DFT results

crystal	space group	functional	ΔE<sub>f</sub> [eV per atom]
Zr6InSi	Pm-3	GGA-PBEsol	-0.32